With TM, we obtain for AsCo2MgP (space group Cm) (remark: doubtful: it includes the strain energy of another functional's geometry) an energy relative to the I4mm order of -0.303 meV/atom.
Calculations on B2PbSnTi4 (space group P2/m) with PBEsol+DMFT yield a largest lasting moment of a d shell in the paramagnet of 0.045 μB, a largest instantaneous moment of a d shell of 1.578 μB and a mass enhancement of the quasiparticles of 1.121.
Calculations on Fe6HfIr (space group P4/mmm) (cell parameters taken from VFe6Ir) with DFT-PBEsol (remark: doubtful) yield a magnetocrystalline anisotropy (positive for an easy axis) of 0.072 meV/atom and a magnetocrystalline anisotropy per volume (positive for an easy axis) of 0.988 MJ/m³.
Calculations on Ba2CuPt3Sn4 (space group P-4m2) with DFT-r2SCAN yield a lattice constant a of 4.751 Å, a lattice constant c of 10.68 Å, a density of 9.638 g/cm³, a mean distance to the nearest neighbour of 2.875 Å, a shortest distance from Ba to its first shell of neighbours of 3.533 Å and a longest distance from Ba to its first shell of neighbours of 4.056 Å.